Relaxed structures from a DFT study of interstitial B in Al8SbAs7 (F-43m)

They can include metastable forms and reference structures, such as a clean host or a free molecule. Learned potentials proposed many of the starting structures, and made any amorphous part.

A periodic cell (Al32As28BSb4, charge +1), relaxed in r2SCAN with forces of up to 0.15 eV/Å left:
65
Lattice="0 11.485 0 -11.485 0 0 0 0 11.485" pbc="T T T"
Sb -0.018 0.028 0.022
As -8.603 2.921 0.037
As -11.46 5.762 0.01
Al -4.294 1.441 1.414
Al -1.409 4.319 1.424
Al -7.164 10.057 1.386
Al -9.989 1.515 1.493
Al -7.241 4.321 1.54
Al -10.002 7.164 1.457
Al -4.229 7.232 1.461
Al -1.503 10.006 1.498
As -5.71 8.649 2.808
As -8.612 11.461 2.835
As -2.858 0.041 2.879
As -5.735 2.849 2.859
As -11.455 2.909 2.876
As -2.874 5.727 2.853
As -11.475 8.621 2.853
As -8.51 5.868 2.961
Al -7.262 1.463 4.206
Al -9.93 4.305 4.222
Al -1.48 7.219 4.213
Al -4.214 9.97 4.203
Al -1.395 1.456 4.304
Al -4.287 4.263 4.287
Al -10.072 10.08 4.284
Al -6.954 7.354 4.5
As -11.467 0.019 5.737
As -8.596 2.858 5.724
As -2.859 2.852 5.734
As -5.702 5.647 5.744
Sb -11.481 5.742 5.726
As -2.831 8.631 5.736
As -8.654 8.65 5.778
Sb -5.752 11.437 5.786
B -5.828 8.941 6.141
Al -4.311 7.155 7.075
Al -10.084 1.491 7.162
Al -7.16 4.269 7.167
Al -1.505 4.272 7.239
Al -1.395 10.066 7.173
Al -4.212 1.484 7.265
Al -10.013 7.211 7.262
Al -7.46 10.118 7.351
As -5.744 8.661 8.527
As -5.721 2.867 8.613
As -0.006 2.907 8.618
As -8.612 5.705 8.585
As -2.867 5.789 8.604
As -11.478 8.624 8.621
As -2.833 11.482 8.609
As -8.702 0.137 8.727
Al -7.262 7.212 9.945
Al -1.483 1.516 9.995
Al -4.226 4.27 9.975
Al -10.029 9.998 10.033
Al -4.28 10.095 10.04
Al -7.149 1.505 10.108
Al -10.051 4.317 10.069
Al -1.416 7.18 10.06
As -5.727 0.014 11.465
As -2.861 2.893 11.481
Sb -5.734 5.76 11.454
As -8.6 8.617 11.455
As -2.865 8.63 11.461

A periodic cell (Al32As28BSb4, charge +1), relaxed in r2SCAN:
65
Lattice="0 11.485 0 -11.485 0 0 0 0 11.485" pbc="T T T"
Sb -2.047 10.857 0.585
Al -10.301 1.425 1.187
Al -10.618 10.18 1.279
Al -4.34 1.458 1.392
Al -7.278 4.195 1.449
Al -1.48 4.314 1.398
Al -7.196 10.052 1.389
Al -10.004 7.053 1.456
Al -4.319 7.209 1.495
As -0.043 2.845 2.792
As -5.778 2.865 2.831
As -2.92 5.73 2.841
As -5.809 8.597 2.844
As -8.757 11.452 2.76
As -8.577 5.679 2.87
As -11.341 8.545 2.898
As -2.956 0.082 2.96
Al -7.299 1.509 4.197
Al -10.03 4.22 4.196
Al -1.572 7.243 4.201
Al -4.318 9.945 4.234
Al -1.399 1.45 4.319
Al -4.336 4.279 4.297
Al -7.181 7.131 4.316
Al -10.006 9.988 4.392
Sb -5.797 0.011 5.709
As -8.651 2.869 5.713
As -2.876 2.858 5.718
As -5.745 5.71 5.732
Sb -0.032 5.755 5.688
As -2.916 8.603 5.716
As -11.481 11.463 5.726
As -8.579 8.576 5.766
Al -1.477 10.047 7.134
Al -10.063 1.43 7.155
Al -4.242 1.479 7.225
Al -1.5 4.222 7.22
Al -7.195 4.297 7.153
Al -4.337 7.148 7.164
Al -10.031 7.248 7.224
Al -7.275 9.995 7.249
As -8.675 0.005 8.628
As -2.826 0.001 8.614
As -0.004 2.83 8.612
As -5.762 2.856 8.587
As -8.654 5.736 8.579
As -2.878 5.724 8.582
As -5.777 8.613 8.581
As -0.042 8.651 8.602
Al -7.298 7.247 9.937
Al -7.204 1.424 10.021
Al -4.242 4.218 9.964
Al -10.066 4.291 10.012
Al -1.399 7.12 9.992
Al -4.341 10.051 9.986
Al -10.296 10.252 10.026
Al -1.251 1.314 10.128
B -11.413 0.038 11.404
As -8.679 2.819 11.437
As -2.823 2.831 11.442
Sb -5.798 5.731 11.432
As -2.956 8.481 11.357
As -5.768 11.479 11.45
As -11.48 5.719 11.467
As -8.757 8.683 11.473

A periodic cell (Al64As56BSb8, charge +1), relaxed in r2SCAN:
129
Lattice="-11.485 0 11.485 0 11.485 11.485 -11.485 11.485 0" pbc="T T T"
As -2.859 0.012 2.867
As -5.73 2.875 2.874
As -2.872 5.732 2.875
As -8.608 5.754 2.875
As -11.471 8.626 2.867
As -5.751 8.612 2.875
As -8.623 11.484 2.866
As -11.487 14.344 2.865
Al -4.31 4.311 4.316
Al -7.174 7.175 4.317
Al -10.056 10.059 4.321
Al -12.914 12.915 4.32
As -2.868 2.874 5.742
Sb -11.475 5.742 5.75
As -5.746 5.738 5.748
As -8.611 8.617 5.743
Sb -5.742 0.009 5.75
As -8.61 2.873 5.755
As -14.349 8.62 5.762
As -2.877 8.605 5.754
As -11.483 11.488 5.755
As -8.614 14.355 5.798
Al -7.174 4.313 7.176
Al -9.988 7.247 7.245
Al -4.319 7.165 7.178
Al -7.243 9.991 7.247
Al -12.913 10.061 7.189
Al -10.065 12.908 7.204
Al -15.725 12.984 7.245
Al -12.98 15.73 7.247
As -14.343 5.741 8.621
As -8.61 5.736 8.629
As -17.227 8.627 8.623
As -11.488 8.616 8.627
As -5.743 8.592 8.638
As -14.356 11.483 8.628
As -8.604 11.495 8.631
As -5.732 14.346 8.623
As -17.235 14.362 8.63
As -11.476 14.366 8.632
As -14.38 17.223 8.639
As -8.622 17.236 8.623
Al -10.126 4.322 9.981
Al -7.28 7.255 10.025
Al -9.999 10.007 9.993
Al -4.309 10.067 10.04
Al -18.65 12.843 9.98
Al -12.965 12.973 9.993
Al -15.717 15.689 10.025
Al -12.902 18.659 10.038
Al -12.918 7.177 10.057
Al -15.793 10.053 10.059
Al -7.163 12.926 10.065
Al -10.043 15.806 10.065
As -8.746 2.736 11.325
As -2.867 8.614 11.446
Sb -0.031 11.451 11.44
As -14.344 2.869 11.491
Sb -17.224 5.745 11.485
As -11.485 5.733 11.483
As -20.098 8.624 11.492
As -14.356 8.613 11.487
As -8.618 8.643 11.511
As -17.235 11.485 11.486
Sb -11.479 11.492 11.504
As -5.729 11.492 11.483
As -14.326 14.353 11.513
As -8.605 14.363 11.486
As -11.476 17.239 11.483
Sb -17.24 17.215 11.565
Al -18.927 15.531 12.821
Al -12.921 4.31 12.921
Al -10.059 7.186 12.886
Al -18.659 10.05 12.922
Al -7.166 10.091 12.923
Al -15.784 12.913 12.887
Al -4.306 12.925 12.919
Al -12.877 15.805 12.923
Al -10.045 18.665 12.919
Al -15.733 7.236 12.984
Al -12.979 9.99 12.981
Al -21.537 12.916 12.974
Al -9.977 12.99 12.988
Al -7.23 15.74 12.986
Al -15.686 18.767 13.012
Al -12.988 21.466 12.973
B -17.552 16.899 14.048
As -5.716 8.664 14.342
As -17.283 14.385 14.325
As -20.076 17.171 14.327
As -14.306 17.25 14.343
As -11.471 8.601 14.36
As -14.367 11.496 14.36
As -8.61 11.486 14.367
As -11.48 14.357 14.366
Al -12.984 7.231 15.732
Al -15.737 9.984 15.733
Al -7.23 12.989 15.736
Al -9.981 15.74 15.736
Al -15.885 15.95 15.733
Al -18.498 18.557 15.719
Al -10.028 10.032 15.8
Al -12.933 12.938 15.798
Al -18.776 12.981 15.764
Al -21.478 15.677 15.763
Al -12.951 18.75 15.753
Al -15.706 21.506 15.754
As -14.417 14.403 17.146
As -20.045 20.032 17.144
Sb -11.478 5.738 17.218
Sb -17.229 11.491 17.219
As -11.492 11.474 17.198
As -17.22 17.234 17.338
Al -12.913 10.056 18.646
Al -10.066 12.903 18.63
Al -15.726 13.01 18.686
Al -13.021 15.732 18.671
Al -18.661 15.796 18.72
Al -21.443 18.728 18.683
Al -15.773 18.685 18.708
Al -18.726 21.431 18.67
As -8.625 11.447 20.043
As -11.52 14.345 20.043
As -11.483 8.598 20.064
As -14.37 11.484 20.066
Al -21.475 21.454 21.45
Al -12.998 12.979 21.451
Al -15.726 15.735 21.483
Al -18.72 18.729 21.482

A periodic cell (Al32As28BSb4, charge +2, atomic moments summing to 0.4 μB), relaxed in r2SCAN:
65
Lattice="0 11.485 0 -11.485 0 0 0 0 11.485" pbc="T T T"
Sb -1.796 10.633 0.806
Al -10.289 1.458 1.206
Al -10.388 10.188 1.259
Al -4.376 1.494 1.37
Al -7.295 4.224 1.446
Al -1.488 4.304 1.393
Al -10.046 7.062 1.441
Al -7.169 10.05 1.392
Al -4.327 7.201 1.521
As -0.058 2.846 2.797
As -5.789 2.89 2.825
As -2.911 5.727 2.843
As -11.405 8.606 2.843
As -8.737 11.46 2.768
As -3.018 0.093 2.931
As -8.611 5.701 2.864
As -5.822 8.585 2.854
Al -7.273 1.532 4.212
Al -10.032 4.215 4.194
Al -1.564 7.228 4.218
Al -4.33 9.919 4.242
Al -1.423 1.455 4.313
Al -4.343 4.29 4.301
Al -7.207 7.129 4.317
Al -10.04 10.004 4.385
Sb -5.78 0.018 5.713
As -8.654 2.868 5.71
As -2.892 2.859 5.719
As -5.763 5.716 5.728
Sb -0.023 5.745 5.696
As -8.611 8.578 5.748
As -2.91 8.604 5.718
As -0.025 11.469 5.719
Al -10.079 1.435 7.145
Al -1.486 10.052 7.144
Al -4.233 1.481 7.249
Al -1.508 4.219 7.222
Al -7.2 4.297 7.152
Al -4.343 7.143 7.154
Al -10.035 7.248 7.228
Al -7.294 9.998 7.221
As -8.674 0.016 8.61
As -0.012 2.827 8.617
As -5.768 2.857 8.586
As -8.656 5.739 8.579
As -2.894 5.723 8.583
As -5.788 8.619 8.554
As -0.054 8.648 8.601
As -2.814 0.005 8.651
Al -7.27 7.232 9.915
Al -7.21 1.432 10.014
Al -4.233 4.193 9.962
Al -10.079 4.3 10.007
Al -1.421 7.127 9.984
Al -4.379 10.074 9.952
Al -10.284 10.237 9.988
Al -1.229 1.286 10.157
As -3.016 8.51 11.345
B -11.362 0.033 11.409
As -5.767 0.003 11.444
As -8.679 2.835 11.43
As -2.812 2.795 11.438
Sb -5.777 5.731 11.427
As -0.025 5.724 11.457
As -8.741 8.674 11.467

A periodic cell (Al32As28BSb4, charge +3), relaxed in r2SCAN with forces of up to 0.11 eV/Å left:
65
Lattice="0 11.485 0 -11.485 0 0 0 0 11.485" pbc="T T T"
B -11.381 11.441 0.002
Al -10.31 1.47 1.213
Al -10.092 10.22 1.223
Sb -1.507 10.276 1.167
Al -4.378 1.498 1.34
Al -10.071 7.077 1.325
Al -7.331 4.243 1.44
Al -1.493 4.293 1.389
Al -7.105 10.052 1.391
Al -4.326 7.199 1.521
As -8.687 0.029 2.774
As -0.073 2.849 2.801
As -5.781 2.91 2.802
As -8.676 5.747 2.838
As -2.912 5.721 2.836
As -0.016 8.658 2.786
As -3.018 0.077 2.903
As -5.817 8.58 2.861
Al -7.203 1.569 4.248
Al -10.041 4.215 4.184
Al -4.329 9.923 4.243
Al -1.461 1.478 4.31
Al -4.361 4.307 4.302
Al -7.248 7.148 4.296
Al -1.598 7.157 4.289
Al -10.072 10.119 4.366
Sb -5.763 0.007 5.736
As -0.064 0.021 5.722
As -8.654 2.874 5.698
As -2.922 2.868 5.72
As -5.796 5.739 5.705
Sb -0.015 5.712 5.732
As -8.677 8.606 5.696
As -2.914 8.609 5.724
Al -10.092 1.456 7.139
Al -7.204 4.304 7.142
Al -4.363 7.143 7.137
Al -1.536 4.2 7.245
Al -10.042 7.26 7.228
Al -7.334 10.004 7.202
Al -1.492 10.055 7.15
Al -4.228 1.483 7.275
As -5.784 8.642 8.533
As -8.705 0.022 8.601
As -0.027 2.807 8.636
As -5.781 2.86 8.585
As -8.656 5.746 8.57
As -2.923 5.726 8.576
As -0.071 8.645 8.595
As -2.793 0.009 8.675
Al -7.204 7.194 9.873
Al -4.379 10.102 9.945
Al -7.241 1.446 10.001
Al -4.228 4.171 9.961
Al -10.094 4.305 9.989
Al -1.46 7.136 9.964
Al -10.308 10.23 9.973
Al -1.193 1.24 10.201
As -5.779 0.025 11.418
As -8.705 2.846 11.426
As -2.792 2.768 11.431
Sb -5.763 5.711 11.435
As -0.066 5.724 11.424
As -3.018 8.541 11.366
As -8.686 8.668 11.415

A periodic cell (Al64As56BSb8, charge +2, atomic moments summing to 0.5 μB), relaxed in r2SCAN:
129
Lattice="-11.485 0 11.485 0 11.485 11.485 -11.485 11.485 0" pbc="T T T"
Al -10.367 10.195 1.29
As -8.705 11.474 2.805
As -5.741 2.893 2.878
As -8.561 5.701 2.905
As -2.88 5.747 2.868
As -11.375 8.606 2.877
As -5.742 8.602 2.885
As -2.967 0.12 2.967
Al -4.298 4.317 4.31
Al -7.145 7.156 4.33
Al -12.858 12.962 4.348
Al -9.995 10.005 4.415
As -8.599 2.867 5.748
Sb -11.476 5.753 5.731
As -2.876 8.612 5.735
As -14.356 14.349 5.744
As -8.635 14.362 5.747
Sb -5.753 0.005 5.751
As -5.725 5.726 5.756
As -14.351 8.613 5.763
As -8.56 8.582 5.783
As -11.468 11.472 5.75
Al -7.168 4.304 7.179
Al -4.298 7.173 7.165
Al -12.907 10.056 7.195
Al -10.047 12.912 7.191
Al -15.729 12.97 7.248
Al -12.967 15.727 7.236
Al -9.987 7.23 7.256
Al -7.227 10.007 7.253
As -11.469 2.837 8.646
As -14.341 5.747 8.616
As -8.6 5.735 8.615
As -17.235 8.634 8.613
As -11.486 8.609 8.62
As -5.741 8.602 8.591
As -14.356 11.472 8.621
As -8.609 11.491 8.624
As -17.233 14.345 8.62
As -11.477 14.349 8.618
As -5.731 14.352 8.622
As -14.356 17.216 8.611
As -8.636 17.224 8.609
As -8.663 0.013 8.65
Al -10.048 4.315 10.031
Al -7.242 7.249 9.989
Al -9.99 9.991 9.996
Al -4.346 10.085 9.973
Al -12.977 12.973 9.996
Al -15.728 15.718 9.996
Al -12.866 18.615 10.008
Al -12.907 7.172 10.062
Al -15.792 10.053 10.063
Al -18.675 12.918 10.05
Al -7.167 12.916 10.054
Al -10.048 15.778 10.058
As -2.975 8.505 11.366
As -14.267 2.81 11.467
As -8.662 2.836 11.468
Sb -17.224 5.745 11.479
As -11.481 5.727 11.48
Sb -5.757 5.727 11.472
As -14.35 8.615 11.476
As -8.614 8.613 11.493
B -22.848 11.518 11.451
As -17.237 11.488 11.483
Sb -11.483 11.484 11.487
As -5.726 11.485 11.482
As -14.356 14.347 11.497
As -8.608 14.345 11.478
As -11.469 17.218 11.497
As -8.706 20.168 11.499
Sb -1.8 10.643 12.319
Al -21.757 12.949 12.718
Al -12.943 4.327 12.91
Al -10.068 7.178 12.906
Al -18.61 10.043 12.931
Al -7.184 10.067 12.902
Al -15.791 12.906 12.918
Al -4.346 12.996 12.883
Al -12.908 15.775 12.914
Al -15.727 7.246 12.971
Al -12.976 9.992 12.979
Al -9.99 12.974 12.979
Al -18.762 15.717 12.976
Al -7.228 15.719 12.964
Al -9.996 18.554 12.966
Al -15.777 18.683 13.036
As -11.501 2.865 14.313
As -8.623 5.754 14.345
As -17.233 14.357 14.337
As -11.478 8.616 14.354
As -5.774 8.612 14.356
As -14.349 11.494 14.358
As -8.613 11.476 14.354
As -11.488 14.348 14.36
As -14.352 17.205 14.355
Al -12.977 7.241 15.724
Al -15.725 9.999 15.727
Al -18.718 13.024 15.749
Al -7.238 12.979 15.721
Al -21.477 15.735 15.709
Al -9.988 15.713 15.74
Al -13.02 18.717 15.736
Al -10.065 10.064 15.791
Al -12.906 12.908 15.802
Al -15.802 15.782 15.816
Al -18.678 18.651 15.806
Al -15.771 21.42 15.766
Sb -11.486 5.745 17.224
As -8.624 8.624 17.217
Sb -17.222 11.491 17.228
As -11.479 11.487 17.242
As -14.341 14.352 17.226
As -17.235 17.224 17.231
Al -12.941 10.057 18.643
Al -10.046 12.938 18.656
Al -12.969 15.72 18.737
Al -18.651 15.79 18.668
Al -15.804 18.644 18.674
Al -21.479 18.747 18.722
Al -18.761 21.482 18.737
Al -15.689 12.982 18.753
As -11.504 8.652 20.111
As -14.265 11.501 20.159
Al -18.721 18.71 21.433
Al -15.689 15.709 21.475
Al -21.755 21.734 21.508
Al -12.688 12.793 21.666

A periodic cell (Al64As56BSb8, charge +3), relaxed in r2SCAN:
129
Lattice="-11.485 0 11.485 0 11.485 11.485 -11.485 11.485 0" pbc="T T T"
Al -10.037 10.237 1.247
As -11.426 8.65 2.829
As -2.98 0.094 2.948
As -5.745 2.888 2.869
As -8.601 5.746 2.887
As -5.709 8.589 2.898
Al -4.305 4.324 4.295
Al -7.153 7.167 4.32
Al -12.892 12.98 4.341
Al -10.001 10.12 4.413
As -8.6 2.872 5.742
As -2.892 2.88 5.743
As -5.732 5.734 5.741
As -8.605 8.602 5.736
Sb -5.756 0.012 5.752
Sb -11.458 5.724 5.763
As -14.34 8.626 5.764
As -11.497 11.512 5.757
As -8.619 14.369 5.75
Al -7.172 4.314 7.169
Al -4.31 7.184 7.155
Al -7.239 10.012 7.236
Al -12.901 10.058 7.207
Al -10.041 12.929 7.193
Al -15.737 12.978 7.25
Al -12.974 15.738 7.228
Al -9.988 7.241 7.257
As -8.661 0.013 8.647
As -5.763 2.865 8.614
As -14.333 5.744 8.62
As -8.601 5.741 8.611
As -2.895 5.738 8.599
As -17.2 8.647 8.592
As -11.479 8.618 8.621
As -5.745 8.612 8.595
As -0.022 8.639 8.621
As -14.347 11.49 8.614
As -8.611 11.497 8.614
As -11.481 14.364 8.605
As -8.621 17.224 8.602
As -11.455 2.805 8.68
Al -10.051 4.324 10.041
Al -7.243 7.25 9.991
Al -9.984 9.998 9.995
Al -4.352 10.117 9.975
Al -7.172 12.928 10.043
Al -12.963 12.98 9.99
Al -15.739 15.716 9.987
Al -10.042 15.778 10.04
Al -12.895 18.621 9.987
Al -12.903 7.175 10.059
Al -15.764 10.054 10.057
Al -18.678 12.919 10.052
As -2.974 8.538 11.389
As -14.237 2.786 11.469
As -8.667 2.835 11.472
Sb -17.19 5.725 11.485
As -11.479 5.744 11.486
Sb -5.758 5.726 11.47
As -14.339 8.617 11.478
As -8.613 8.619 11.488
As -20.114 8.666 11.455
B -22.85 11.431 11.536
As -17.208 11.5 11.468
Sb -11.48 11.487 11.484
As -5.748 11.492 11.478
As -14.351 14.355 11.479
As -8.613 14.356 11.472
As -11.498 17.211 11.46
Al -21.769 12.96 12.735
Sb -12.957 21.744 12.716
Al -12.93 4.325 12.91
Al -10.057 7.184 12.909
Al -18.519 10.037 12.934
Al -7.193 10.065 12.903
Al -15.767 12.912 12.915
Al -4.349 12.995 12.851
Al -12.906 15.763 12.91
Al -9.998 18.553 12.852
Al -15.701 7.237 12.969
Al -12.967 9.991 12.98
Al -9.986 12.977 12.972
Al -18.765 15.719 12.983
Al -7.24 15.733 12.957
Al -15.788 18.683 13.039
As -11.501 2.869 14.331
As -8.618 5.759 14.348
As -20.113 11.515 14.304
As -8.614 11.482 14.349
As -17.199 14.379 14.324
As -14.344 17.205 14.343
As -14.345 5.745 14.357
As -11.468 8.62 14.351
As -5.783 8.613 14.352
As -14.341 11.493 14.354
As -11.482 14.35 14.352
Al -12.961 7.247 15.723
Al -15.701 10.002 15.736
Al -7.243 12.978 15.717
Al -21.462 15.739 15.712
Al -9.99 15.712 15.73
Al -10.057 10.062 15.788
Al -12.906 12.914 15.797
Al -18.633 13.073 15.789
Al -15.786 15.789 15.823
Al -18.672 18.649 15.807
Al -13.043 18.649 15.803
Al -15.787 21.408 15.769
Sb -11.478 5.747 17.223
As -14.346 8.611 17.226
As -8.621 8.62 17.212
Sb -17.19 11.487 17.248
As -11.48 11.486 17.226
As -14.335 14.352 17.231
As -17.218 17.233 17.226
Al -12.93 10.061 18.644
Al -10.05 12.929 18.646
Al -18.629 15.796 18.662
Al -15.785 18.636 18.668
Al -21.468 18.745 18.719
Al -18.764 21.472 18.732
Al -15.664 12.984 18.777
Al -12.968 15.686 18.772
As -17.21 14.354 20.106
As -14.239 11.498 20.186
Al -18.633 18.667 21.383
Al -15.662 15.684 21.472
Al -21.764 21.719 21.492
Al -12.653 12.739 21.715

A periodic cell (Al64As56BSb8, charge +1), relaxed in r2SCAN:
129
Lattice="-11.485 0 11.485 0 11.485 11.485 -11.485 11.485 0" pbc="T T T"
Al -10.595 10.188 1.301
As -8.732 11.457 2.798
As -5.721 2.876 2.876
As -8.534 5.684 2.912
As -11.321 8.555 2.931
As -5.748 8.608 2.879
As -2.919 0.089 3.005
Al -4.289 4.306 4.311
Al -7.126 7.148 4.338
Al -9.966 9.981 4.426
Al -12.85 12.946 4.354
Sb -11.475 5.766 5.718
As -14.336 14.354 5.749
As -8.591 2.867 5.754
As -5.702 5.721 5.765
As -14.355 8.613 5.77
As -8.534 8.572 5.802
Sb -17.238 11.488 5.763
As -11.448 11.459 5.757
As -8.634 14.36 5.751
Al -7.153 4.3 7.184
Al -4.289 7.174 7.18
Al -12.901 10.051 7.195
Al -10.036 12.9 7.195
Al -15.716 12.972 7.245
Al -12.956 15.726 7.244
Al -9.979 7.226 7.256
Al -7.204 9.997 7.263
As -11.454 2.862 8.628
As -14.339 5.748 8.619
As -8.59 5.733 8.615
As -17.238 8.619 8.627
As -11.476 8.61 8.624
As -5.723 8.608 8.607
As -14.351 11.471 8.626
As -8.593 11.485 8.628
As -17.217 14.343 8.627
As -11.466 14.344 8.624
As -5.728 14.348 8.623
As -14.336 17.22 8.616
As -8.634 17.218 8.61
As -8.659 0.015 8.654
Al -10.039 4.32 10.038
Al -7.225 7.244 9.987
Al -9.975 9.987 9.998
Al -4.305 10.058 10.012
Al -12.969 12.969 10
Al -15.716 15.725 9.999
Al -12.849 18.615 10.024
Al -12.902 7.172 10.062
Al -15.792 10.046 10.066
Al -18.668 12.917 10.054
Al -7.155 12.907 10.063
Al -10.037 15.773 10.068
B -11.395 0.05 11.434
As -2.919 8.481 11.394
As -14.264 2.833 11.468
As -8.659 2.833 11.471
As -11.47 5.742 11.487
Sb -17.229 5.751 11.479
As -14.346 8.612 11.484
As -8.596 8.612 11.492
As -17.234 11.48 11.489
Sb -11.472 11.48 11.491
As -5.722 11.481 11.49
As -14.351 14.343 11.499
As -8.593 14.342 11.486
Sb -17.237 17.209 11.484
As -11.447 17.212 11.511
As -8.731 20.171 11.513
Sb -2.04 10.873 12.096
Al -21.761 12.919 12.699
Al -12.931 4.33 12.912
Al -10.046 7.179 12.91
Al -18.647 10.042 12.928
Al -7.17 10.063 12.906
Al -15.793 12.904 12.924
Al -4.301 12.957 12.911
Al -12.902 15.775 12.917
Al -15.729 7.241 12.978
Al -12.969 9.988 12.983
Al -9.975 12.972 12.984
Al -18.759 15.707 12.98
Al -7.203 15.706 12.975
Al -9.967 18.545 12.989
Al -15.756 18.691 13.025
As -11.495 2.853 14.31
As -14.356 5.75 14.36
As -8.613 5.751 14.353
As -11.466 8.614 14.354
As -5.761 8.61 14.359
As -14.347 11.487 14.359
As -8.596 11.478 14.358
As -17.24 14.344 14.351
As -11.476 14.347 14.36
As -14.356 17.197 14.357
Al -12.969 7.242 15.727
Al -15.729 9.994 15.731
Al -18.752 12.996 15.734
Al -7.225 12.984 15.726
Al -21.476 15.725 15.706
Al -9.978 15.713 15.744
Al -13.027 18.732 15.72
Al -10.048 10.06 15.789
Al -12.902 12.908 15.799
Al -15.802 15.777 15.816
Al -18.665 18.651 15.806
Al -15.758 21.428 15.764
As -14.355 8.61 17.222
As -8.615 8.619 17.22
Sb -17.229 11.494 17.22
As -11.469 11.483 17.229
As -14.338 14.352 17.223
Sb -22.964 17.229 17.225
As -17.23 17.222 17.234
Al -12.932 10.059 18.641
Al -10.042 12.934 18.654
Al -15.691 12.977 18.742
Al -12.966 15.729 18.728
Al -18.647 15.786 18.669
Al -15.801 18.64 18.677
Al -21.478 18.748 18.73
Al -18.76 21.475 18.75
As -11.495 8.661 20.117
As -14.267 11.501 20.137
Al -15.69 15.713 21.479
Al -18.753 18.721 21.458
Al -21.759 21.753 21.538
Al -12.687 12.822 21.631

A periodic cell (Al64As56BSb8, charge -1), relaxed in r2SCAN:
129
Lattice="-11.485 0 11.485 0 11.485 11.485 -11.485 11.485 0" pbc="T T T"
Al -11.975 10.798 2.194
As -2.878 5.75 2.871
As -11.401 8.559 2.93
As -5.765 8.614 2.865
As -14.297 11.643 3.09
Al -4.305 4.306 4.305
Al -7.176 7.162 4.304
Al -9.996 10.036 4.331
Al -12.843 13.032 4.416
As -5.752 5.722 5.725
As -8.603 8.59 5.746
As -2.873 2.923 5.789
As -14.342 8.612 5.784
Sb -17.245 11.478 5.771
As -11.443 11.488 5.763
Al -4.321 7.162 7.138
Al -7.182 4.3 7.169
Al -9.993 7.223 7.232
Al -7.268 10 7.197
Al -12.896 10.075 7.188
Al -10.035 12.93 7.185
Al -15.734 12.993 7.246
Al -12.966 15.748 7.242
As -5.807 8.59 8.518
As -5.777 2.854 8.624
As -14.356 5.736 8.623
As -8.625 5.722 8.611
As -2.892 5.714 8.574
As -17.24 8.621 8.628
As -11.486 8.607 8.614
As -14.359 11.486 8.622
As -8.605 11.499 8.613
As -11.468 14.368 8.619
Al -4.383 10.056 9.871
Al -12.856 18.582 9.919
Al -10.053 4.28 10.045
Al -7.247 7.232 9.967
Al -9.984 9.992 9.982
Al -12.976 12.989 9.99
Al -15.751 15.723 9.981
Al -12.912 7.167 10.057
Al -15.808 10.062 10.063
Al -18.724 12.911 10.057
Al -7.166 12.919 10.053
Al -10.039 15.805 10.056
As -3.102 8.298 11.126
As -14.281 2.84 11.469
As -8.729 2.78 11.503
As -11.482 5.733 11.481
Sb -5.798 5.702 11.484
As -14.36 8.613 11.477
As -8.61 8.608 11.48
As -20.169 8.687 11.484
As -17.254 11.488 11.483
Sb -11.485 11.483 11.481
As -5.731 11.472 11.451
B -0.061 11.478 11.528
As -14.365 14.36 11.487
As -8.601 14.361 11.476
As -11.473 17.238 11.475
Sb -2.231 10.65 11.798
Al -21.805 12.745 12.766
Al -12.926 4.313 12.93
Al -10.057 7.172 12.906
Al -18.694 10.062 12.932
Al -7.168 10.067 12.884
Al -15.817 12.917 12.908
Al -4.232 12.887 12.887
Al -12.91 15.802 12.898
Al -10.015 18.665 12.906
Al -15.745 7.24 12.979
Al -12.988 9.994 12.979
Al -9.981 12.979 12.969
Al -18.803 15.67 12.961
Al -7.212 15.72 12.986
Al -15.767 18.683 12.981
As -11.474 2.873 14.322
As -11.48 8.617 14.35
As -5.712 8.653 14.341
As -20.17 11.511 14.289
As -8.6 11.478 14.345
As -5.699 14.331 14.335
As -17.239 14.366 14.345
As -11.492 14.354 14.341
As -14.342 17.236 14.346
As -8.6 5.767 14.35
As -14.372 11.494 14.352
As -8.607 17.211 14.352
Al -12.983 7.241 15.735
Al -15.755 9.993 15.729
Al -18.768 12.98 15.685
Al -7.215 12.98 15.719
Al -21.474 15.746 15.708
Al -9.993 15.724 15.733
Al -12.985 18.734 15.749
Al -10.054 10.065 15.789
Al -12.916 12.913 15.789
Al -15.8 15.809 15.778
Al -18.641 18.685 15.788
Al -15.695 21.477 15.77
As -14.365 8.621 17.222
As -8.609 8.632 17.22
Sb -17.257 11.506 17.201
As -11.482 11.486 17.223
As -8.611 14.339 17.224
As -20.1 14.374 17.223
As -14.358 14.371 17.195
As -17.223 17.242 17.223
Sb -11.503 17.201 17.241
Sb -22.954 17.253 17.24
Al -12.939 10.066 18.66
Al -10.044 12.909 18.679
Al -15.721 12.985 18.689
Al -18.656 15.806 18.658
Al -15.802 18.658 18.681
Al -12.982 15.686 18.757
Al -21.482 18.783 18.756
Al -18.786 21.497 18.788
As -14.304 11.552 20.08
As -11.482 14.299 20.137
As -17.223 14.355 20.087
As -20.1 17.243 20.096
As -11.473 8.705 20.152
As -20.217 22.94 20.2
Al -15.708 15.701 21.49
Al -18.769 18.764 21.5
Al -12.713 12.798 21.709
Al -21.782 21.716 21.802
Sb -17.234 17.232 22.956
